Formula	Space group	Case	Method	Result
PbSc2RuO6	R3, no. 146	+2% biaxial strain in the (0001) plane	r2SCAN	unit-cell edge length a 5.589 angstrom; lattice parameter c 14.32 angstrom; crystal density 6.357 g/cm³; nearest-neighbor distance averaged over all atoms 2.074 angstrom; minimum first-shell distance around Pb 2.387 angstrom; distance from Pb to its farthest first-shell neighbor 2.387 angstrom
Zr2Ta2SiGe	Imma	-1% biaxial strain in the (001) plane	r2SCAN	unit-cell edge length a 5.377 angstrom; b 5.378 angstrom; lattice parameter c 15.03 angstrom; crystal density 9.862 g/cm³; nearest-neighbor distance averaged over all atoms 2.732 angstrom; minimum first-shell distance around Zr 2.787 angstrom